First-principles data

Compound & Space group & System & Functional & Remark & Result \\
\hline
cuprite (Cu$_{2}$O) & - & Si interstitial & r²SCAN & - & silicon Bader net charge at a total defect charge of +2 1.06 e; silicon Bader net charge at a total defect charge of +1 0.97 e; silicon Bader net charge at a total defect charge of 0 0.98 e; silicon Bader net charge at a total defect charge of -1 1.02 e \\
alpha-Al$_{2}$O$_{3}$ & #167 & Si substitutional on Al & r²SCAN & this charge state isn't settled & silicon Bader net charge at a total defect charge of +1 3.32 e; silicon Bader net charge at a total defect charge of -1 1.57 e \\
α-cristobalite SiO$_{2}$(101) at a surface fluorine density of 4.9 nm⁻² & - & top Si atom (originally bonded to 3 O and 1 F) carrying 1 tfac (the surface has 1 F fewer; tfac = trifluoroacetylacetonate), surface unit cell of 1.63 nm² & r²SCAN+rVV10 & - & Bader charge on Si 3.36 e; total Bader charge on the ligands -0.82 e; Si atom outward displacement 0.17 angstrom; minimum bond length of the Si atom to the surface 1.63 angstrom; number of unbroken bonds between the Si atom and the surface 3 \\
rutile MgF$_{2}$ & - & Si substitutional on F & r²SCAN & - & silicon Bader net charge at a total defect charge of -3 -2.75 e \\
α-TeO2 & P41212 & Si on Te's site & r²SCAN & - & silicon Bader net charge at a total defect charge of 0 3.32 e; silicon Bader net charge at a total defect charge of -2 3.29 e \\
zinc-blende InP & F-43m & Si on P's site & r²SCAN+rVV10 & - & silicon Bader net charge at a total defect charge of 0 -0.41 e; silicon Bader net charge at a total defect charge of -1 -0.45 e \\
GaInZnO$_{4}$ & #160 & Si substitutional on O, Wyckoff 3a site, coordinated by 1 Zn and 3 In, mean neighbour distance 2.13 Å & r²SCAN & - & silicon Bader net charge at a total defect charge of +6 3.30 e; silicon Bader net charge at a total defect charge of +4 3.27 e \\